Crystal & Space group & Method & Result & lab value \\
\hline
tetragonal Ti₄VBi₂ & I4/mcm & DFT-r2SCAN & density of states at the Fermi level 0.85 per eV per atom & - \\
tetragonal BaNi₂SbAs & I4mm & DFT-r2SCAN & position of the reflectivity dip 420 nm; reflectivity at the dip wavelength 28 % & - \\
ClF3 & Pnma & r2SCAN+rVV10 shifted to the HSE06 gap & refractive index along the a axis at 589 nm 1.48; refractive index along the b axis at 589 nm 1.95; c-axis refractive index at 589 nm 1.55 & - \\
orthorhombic YIn₄ & Imma & DFT-r2SCAN & shortest In–In bond length 2.92 Å; first-neighbor distance r(Y–In) 3.27 Å & - \\
triclinic AgH₂Cl₄ & P-1 & r2SCAN+rVV10 & ΔE_hull 21 meV per atom; cohesive energy 2.46 eV/atom; ρ 2.87 g/cm^3 & - \\
monoclinic C₅H₅CuIN₃O₂ & P2₁/c & r2SCAN+rVV10 shifted to the HSE06 gap & calculated absorption onset relative to the band gap 0.34 eV; direct absorption onset at α = 10 μm⁻¹ 3.28 eV; direct absorption coefficient at 589 nm 3.6 per μm; limiting efficiency of a 0.5-micrometre-thick solar cell based on the direct absorption spectrum 23.6 % & - \\
MnNi2PdN & P4/mmm & DFT-r2SCAN & optical absorption per unit volume of a small spherical particle in water between 400 and 700 nm 18 μm²/μm³; optical absorption per unit volume of a small spherical particle in water between 700 and 1350 nm 6.1 μm²/μm³ & - \\
trigonal RaZrV₂O₈ & P-3m1 & r2SCAN shifted to the HSE06 gap & direct absorption onset at α = 1 μm⁻¹ 4.81 eV; calculated absorption onset relative to the band gap 0.26 eV; direct absorption onset at α = 10 μm⁻¹ 4.90 eV; direct absorption coefficient at 589 nm 0.00 per μm; limiting efficiency of a 0.5-micrometre-thick solar cell based on the direct absorption spectrum 0.0 % & - \\
rhombohedral Ac₂MgVO₆ & R-3 & r2SCAN+U & ΔEf -3.36 eV/atom & - \\
monoclinic Co₃Se₄O₁₀Cl₂ & C2/m & r2SCAN+U & me* at 8° from the (100) plane normal 3.7 m_e; electron effective mass at 8° from the c axis 5.3 m_e; electron effective mass along the b axis 36 m_e & - \\
antiperovskite La₃InC & - & DFT-r2SCAN & reflectivity (450 nm) 46 %; reflectivity (550 nm) 49 %; reflectivity (633 nm) 54 %; reflectivity (650 nm) 54 % & - \\
polar orthorhombic zirconia & - & r2SCAN shifted to the HSE06 gap & long-wavelength limit of the optical refractive index n∞ 2.15; high-frequency relative permittivity 4.60; real part of the complex refractive index at 589 nm 2.19; static electronic birefringence 0.064; birefringence value (Δn) at λ = 589 nm 0.069; Abbe number 40 & ZrO2 (phase not stated): refractive index 2.2 (average index), electronic permittivity 4.8 (refractive index squared), size of the birefringence 0.07 \\
orthorhombic Y₄InSnN & Cmcm & DFT-r2SCAN & −Re(ε)/Im(ε) at a wavelength of 633 nm 0.07; fraction of incident sunlight absorbed by an opaque specimen 52 %; visible transmittance T_vis at a film thickness of 10 nm 38 %; hyperbolic spectral bandwidth Δ(ħω) 0.00 eV; ⟨ε2^inter⟩ (800–2500 nm) 24 & - \\
monoclinic vanadium oxydifluoride & Cc & r2SCAN+U & me* at 3° from the (100) plane normal 0.95 m_e; electron effective mass along the b axis 7.2 m_e; electron effective mass at 3° from the c axis 7.3 m_e & - \\
monoclinic C₂₂H₁₂Cl₂ & P2₁/c & r2SCAN+rVV10 & main component Vzz of the EFG tensor at Cl 34.3 ×10²¹ V/m²; asymmetry parameter η of the Cl EFG tensor 0.18; unsigned quadrupole coupling constant (QCC) of Cl 67.8 MHz; highest-frequency Cl NQR line 34.1 MHz & - \\
orthorhombic Ba₅Fe₄S₁₁ & Pmn2₁ & r2SCAN+rVV10 & calculated min. direct gap 1.01 eV & - \\